Calculated properties

orthorhombic Sr2CuO3 (space group Immm, No. 71), (001) slab, top layer O, then Sr by r2SCAN => specific surface energy 0.7 J/m^2
triclinic C8H7NdO9 (space group P-1, No. 2), (010) slab, top layer Nd, then HO3 by r2SCAN+rVV10 => specific surface energy 0.9 J/m^2
tetragonal NdFe2Si2 (space group I4/mmm, No. 139), (103) slab, top layer Fe, then Si by r2SCAN => specific surface energy 1.5 J/m^2
CrFeP (space group Pnma), (001) surface, ending in Cr over P by r2SCAN => specific surface energy 2.3 J/m^2
orthoferrite TmFeO3, (001) slab, top layer O, then 2 O and Tm by r2SCAN+U => specific surface energy 1.6 J/m^2
Ni2Ga (space group P63/mmc), (10-10) surface, ending in NiGa over 2 Ni by r2SCAN => specific surface energy 2.1 J/m^2
tetragonal Ag2CdGeS4 (space group I-42m, No. 121), (001) slab, top layer a half layer of Ag, then 2 S by r2SCAN => specific surface energy 0.3 J/m^2
alpha-PdSn2, (116) slab, top layer Sn, then 2 Sn by r2SCAN => specific surface energy 0.6 J/m^2
trigonal Ca2Zn6Ga (space group P-3m1, No. 164), (10-11) slab, top layer Ca, then Zn by r2SCAN => specific surface energy 1.0 J/m^2
trigonal BaCa2Se3 (space group P-3m1, No. 164), (10-10) slab, top layer a half layer of BaSe, then CaSe by r2SCAN+rVV10 => specific surface energy 0.9 J/m^2
TaMoN (space group P4/nmm), (100) surface, ending in half a plane of TaMoN over TaMoN by r2SCAN => specific surface energy 3.2 J/m^2
hexagonal ZrI3 (space group P6_3/mcm, No. 193), (21-30) slab, top layer 0.5 I (out of ZrI), then a half layer of I, a half layer of I, ZrI0.5 (out of ZrI) and I by r2SCAN+rVV10 => specific surface energy 0.1 J/m^2
monoclinic Zr6Rh2N (space group C2/m, No. 12), (100) slab, top layer Rh, then 2 Zr by r2SCAN => specific surface energy 2.0 J/m^2
tetragonal K4ThMo4O16 (space group I4_1/a, No. 88), (101) slab, top layer O (out of KO), then K (out of KMo), Mo (out of KMo), 2 O, O, O, K (out of KO) and 2 O by r2SCAN => specific surface energy 0.3 J/m^2
rhombohedral SrCa2Ag2Al7 (space group R-3m, No. 166), (0001) slab, top layer a half layer of Al, then Ca by r2SCAN => specific surface energy 1.0 J/m^2
orthorhombic Al2Te2Se (space group Imm2, No. 44), (130) slab, top layer Al, then Te by r2SCAN+rVV10 => specific surface energy 0.4 J/m^2
Y6Ge2Te3S (space group C2/m), (11-2) surface, ending in 3 Y over Ge2Te3S by r2SCAN+rVV10 => specific surface energy 0.8 J/m^2
CsCl-type OsAl, (110) slab, top layer OsAl, then OsAl by r2SCAN => specific surface energy 2.6 J/m^2
tetragonal BeGeSb2 (space group I-42d, No. 122), (001) slab, top layer a half layer of Sb, then BeGe by r2SCAN+rVV10 => specific surface energy 1.0 J/m^2
vacancy-ordered double perovskite Rb2PdBr6, (331) slab, top layer 2 Br (out of RbBr3), then RbBr (out of RbBr3) and Pd by r2SCAN+rVV10 => specific surface energy 0.2 J/m^2
monoclinic Cs3(HSeO4)(SeO4) (space group P2_1/m, No. 11), (001) slab, top layer O, then Cs by r2SCAN => specific surface energy 0.2 J/m^2
triclinic K3GeO3(NH2) (space group P-1, No. 2), (001) slab, top layer K, then K and O by r2SCAN => specific surface energy 0.4 J/m^2
monoclinic Na2NbO2(AsO4) (space group C2/c, No. 15), (100) slab, top layer a half layer of Na, then O by r2SCAN => specific surface energy 0.5 J/m^2
tetragonal Mg2CdZnS4 (space group I-42m, No. 121), (102) slab, top layer Mg2CdZnS4, then Mg2CdZnS4 by r2SCAN => specific surface energy 0.6 J/m^2